PBEsol ΔSCF on r2SCAN+rVV10 geometries run on (101) face of alpha-cristobalite SiO2 carrying 4.9 hydroxyls per square nanometre as single silanols, C atom (in C3H8Si; bonded to 3 H and Si; one of 2 alike) of the adsorbed product of the step O-SiMe3* + H → O-SiMe2(CH2)* + H2 (earlier: SiMe3(NMe2) binds at O-H and loses NMe2 as HNMe2), at a coverage of 0.61/nm² (remark: not checked against measurements; the product may have lower forms) finished: C 1s core-level shift (CLS) from the C site with 3 H and one Si as nearest neighbors in an isolated DMATMS molecule = -0.01 eV